First-principles data

crystal, symmetry, case, theory, result
InGa2Al5N8, C222, "neutral Al-on-Ga antisite, 32-atom cell", HSE06, theoretical max. energy gap near EF 3.865 eV; theoretical highest occupied to lowest unoccupied eigenvalue gap 3.865 eV
tetragonal Rb2CdSnTe4, I-42m, -, PBEsol, hole effective mass mh* harmonically averaged over directions 0.695 mₑ
hexagonal RbZnP, P-6m2, -, PBEsol, lowest optical phonon frequency at Γ (imaginary shown as negative) 78.85 cm⁻¹
triclinic ZnAl2SeTe3, P1, -, PBEsol, enthalpy of formation -0.50 eV per atom